{"formula": "NiNbP2", "sg": "P63/mmc, hexagonal", "xc": "SevenNet-l3i5 (machine-learned potential)", "incompressibility [GPa]": 214}
{"formula": "Ba2V2Se2OF2", "sg": "I4/mmm, tetragonal", "xc": "GGA-PBEsol", "remark": "not the ground state; doubtful: it relaxed to a cell whose proportions differ from the given one's by over 8%", "incompressibility [GPa]": 80}
{"formula": "ordered MoSb0.5P0.5", "sg": "Pmn21, orthorhombic", "xc": "PET-MAD-S 1.6 (machine-learned potential)", "incompressibility [GPa]": 163}
{"formula": "KTlIn2F4", "sg": "Pm, monoclinic", "xc": "GGA-PBEsol", "incompressibility [GPa]": 22}
{"formula": "Zr3Hf2NbN6", "sg": "P3m1, trigonal", "xc": "GGA-PBEsol", "incompressibility [GPa]": 283}
{"formula": "Y3SbTe2", "sg": "P-3m1, trigonal", "xc": "GGA-PBEsol", "incompressibility [GPa]": 67}
{"formula": "NiCuAl", "sg": "Cmcm, orthorhombic", "xc": "GGA-PBEsol", "incompressibility [GPa]": 169}
{"formula": "AgAuSnO2", "sg": "C2/c, monoclinic", "xc": "GGA-PBEsol", "incompressibility [GPa]": 65}
{"formula": "IrPtCuGa", "sg": "F-43m, cubic", "xc": "GGA-PBEsol", "incompressibility [GPa]": 239}
{"formula": "TaTiN2", "sg": "P-62m", "xc": "GGA-PBEsol", "incompressibility [GPa]": 319}
{"formula": "Cd2YAsO6", "sg": "R3, rhombohedral", "xc": "MACE-MPA-0 (machine-learned potential)", "incompressibility [GPa]": 144}
{"formula": "SrYAuS3", "sg": "Cmcm, orthorhombic", "xc": "GGA-PBEsol", "incompressibility [GPa]": 61}